Simulation summary

Q: What does ωB97X-D3(BJ) give for the gas-phase reaction HfCpCl3 + Si(OH)3(Si(OH)3) → Hf(Si(OH)3)Cl3 + Si(OH)3(cyclo[CHCHCHCHCH]) (second reactant: a molecular model of an oxygen vacancy, which is an Si-Si bond; surface modeled: silica)?
A: The length of the reacting Hf–C bond in the first reactant is 2.47 Å, the Mayer bond order of the reacting Hf-C bond in the first reactant is 1.82, the Hirshfeld stockholder charge of the first reactant's hafnium atom is 0.56 e, the reactive silicon–silicon bond length in the second reactant is 2.32 Å, the Mayer bond order of the reacting Si–Si bond in the second reactant is 0.88 and the Hirshfeld charge of the reacting Si atom in the second reactant is 0.42 e.